formula; symmetry; case; functional; result
Li2TlAsS4; I-42m, #121; -; HSE06; "lattice parameter a 6.616 Å; lattice constant c 8.362 Å; ρ 3.824 g/cm3; average distance from each atom to its closest neighbor 2.389 Å; closest atom–atom distance 2.171 Å"
Ru3Rh2Co7; P3m1, #156; -; PBEsol; "lattice parameter a 2.600 Å; lattice constant c 24.24 Å"
Fe2Hf3Si4; C2/m, #12; -; PBEsol; "lattice parameter a 9.691 Å; unit-cell edge length b 3.892 Å; lattice constant c 7.424 Å"
AgIn5; Cmmm, #65; -; r2SCAN; "lattice parameter a 4.571 Å; unit-cell edge length b 13.94 Å; lattice constant c 4.570 Å; ρ 7.777 g/cm3; average distance from each atom to its closest neighbor 3.191 Å; closest atom–atom distance 3.191 Å"
PbCuF4; C2/m, #12; -; PBEsol; "lattice parameter a 6.035 Å; unit-cell edge length b 5.737 Å; lattice constant c 5.416 Å; ρ 6.324 g/cm3; average distance from each atom to its closest neighbor 2.001 Å; ∠(a, c) of the conventional cell 103.8 degrees"
YPdTl; P31m, #157; substitutional In on the Tl site (In_Tl), 1 in 9; r2SCAN; "lattice parameter a 7.813 Å; lattice constant c 3.767 Å; mean dopant–neighbour distance over the 4 closest atoms 2.807 Å; relative change in mean atomic volume -0.181 %"
ScNbO4; Pnc2, #30; substitutional Ta on the Nb site (Ta_Nb), 1 in 8; r2SCAN; "lattice parameter a 5.109 Å; unit-cell edge length b 4.810 Å; lattice constant c 5.702 Å; mean dopant–neighbour distance over the 4 closest atoms 1.924 Å; relative change in mean atomic volume -0.021 %"
Y8GeAs4S3; R-3m; -; r2SCAN; "lattice parameter a 8.110 Å; lattice constant c 19.83 Å"